Computed values

Crystal  Case  Method  Remark  O 1s XPS binding energy shift (initial-state approximation) referenced to the mean of all O sites in the defect-free film [eV]  O 1s BE shift (initial state only, same atom, defective minus pristine) [eV]
low-density amorphous InGaZnO₄ (4.75 g/cm³)  O atom (bonded to 2 In and 1 Ga; 2.94 Å from the defect) at an O vacancy (charge 0; the missing O was bonded to 2 Ga and 1 Zn; nearest metals Zn at 1.3 Å, Ga at 1.6 Å, Ga at 1.7 Å, Ga at 3.5 Å and In at 3.8 Å)  DFT (r2SCAN)  not checked against measurements; a learned potential made the glass; with the core hole its sign may differ  0.09  -0.05